{"compound": "aqueous oxidation of the Ge-Ge bond of GeH(GeH3)(SiH3)-GeH3 (a cluster model of SiGe) by HO2⁻", "system": "3 further explicit waters, etchant at 1 mol/L, one-step oxidation", "method": "PBE0-D3(BJ)/SMD//B3LYP-D4", "remark": "this method missed its lab check; the change with temperature is unreliable; ωB97M-V's barriers for Ge and SiGe are far above those from measured etch rates", "log10 of the Eyring rate per bond in s⁻¹ (80 °C, 1 mol/L of etchant)": -4.9}
{"compound": "rupture of the Si–O bond of the HSQ model compound SiH(OH)2–OSiH3 by the OH⁻ anion in aqueous media", "system": "3 further explicit waters, etchant at 1 mol/L, associative path", "method": "DLPNO-CCSD(T)/CBS//B3LYP-D4 plus ωB97M-V/SMD solvation", "remark": "this method missed its lab check; the change with temperature is unreliable", "log10 of the Eyring rate per bond in s⁻¹ (80 °C, 1 mol/L of etchant)": 4.8}
{"compound": "the aqueous oxidation of the Ge-H bond of GeH(SiH3)F-H (a cluster model of SiGe) by peracetic acid", "system": "3 further explicit waters, etchant at 1 mol/L, multistep oxidation", "method": "LC-ωPBE-D3(BJ)/SMD//B3LYP-D4", "remark": "this method missed its lab check; the change with temperature is unreliable; B3LYP-D4 and ωB97M-V disagree, so the saddle may be misplaced; ωB97M-V's barriers for Ge and SiGe are far above those from measured etch rates", "log10 of the Eyring rate per bond in s⁻¹ (80 °C, 1 mol/L of etchant)": -11.1}
{"compound": "the aqueous cleavage of the Hf-O bond of Hf(OH)3-OZr(OH)3 (a cluster model of doped or mixed HfO2) by HF2⁻", "system": "3 further explicit waters, etchant at 1 mol/L, a path on which the metal first binds the new group", "method": "r2SCAN-D4/SMD//B3LYP-D4", "remark": "this method missed its lab check; the change with temperature is unreliable; the metal has fewer neighbors than in many solids, so may react far more easily than its film; the metal may hold too few waters; ωB97M-V's barriers on metals are below measured ones; forms with a further bridge, which can be much lower, were left out", "log10 of the Eyring rate per bond in s⁻¹ (80 °C, 1 mol/L of etchant)": 4.5}
{"compound": "hydrolysis of the Si–N bond in the silicon nitride cluster model Si(NH2)F2-NHSiH3 by water in aqueous solution", "system": "3 further explicit waters, in pure water, associative path", "method": "r2SCAN-D4/SMD//B3LYP-D4", "remark": "this method missed its lab check; the change with temperature is unreliable; probably overstates the barrier, as another protonated group would leave first; another path, with a much lower barrier, may be taken instead; ωB97M-V's Si-N barriers are far below those from measured etch rates", "log10 of the Eyring rate per bond in s⁻¹ (80 °C, in pure water)": 5.9, "log10 of the Eyring rate per bond in s⁻¹ (160 °C, in pure water)": 6.5}
{"compound": "the aqueous cleavage of the Ge-Si bond of Ge(SiH3)(OH)2-SiH3 (a cluster model of SiGe) by NH3", "system": "3 further explicit waters, etchant at 1 mol/L, direct path with no adduct", "method": "PBE0-D3(BJ)/SMD//B3LYP-D4", "remark": "this method missed its lab check; the change with temperature is unreliable; ωB97M-V's barriers for Ge and SiGe are far above those from measured etch rates", "log10 of the Eyring rate per bond in s⁻¹ (80 °C, 1 mol/L of etchant)": -8.9}
{"compound": "the aqueous cleavage of the Si-N bond of Si(OH)3-NHCH3 (a cluster model of SiCN) by HF with H3O⁺", "system": "3 further explicit waters, etchant at 1 mol/L, its parts already together, associative path", "method": "LC-ωPBE-D3(BJ)/SMD//B3LYP-D4", "remark": "this method missed its lab check; the change with temperature is unreliable; ωB97M-V's Si-N barriers are far below those from measured etch rates", "log10 of the Eyring rate per bond in s⁻¹ (80 °C, 1 mol/L of preassociated etchant)": 6.3}
{"compound": "Ge(SiH3)(OH)2-SiH3 + H2O2 reaction in water (Ge–Si bond oxidation, cluster model of SiGe)", "system": "3 further explicit waters, etchant at 1 mol/L, multistep oxidation", "method": "LC-ωPBE-D3(BJ)/SMD//B3LYP-D4", "remark": "this method missed its lab check; the change with temperature is unreliable; ωB97M-V's barriers for Ge and SiGe are far above those from measured etch rates", "log10 of the Eyring rate per bond in s⁻¹ (80 °C, 1 mol/L of etchant)": -4.9}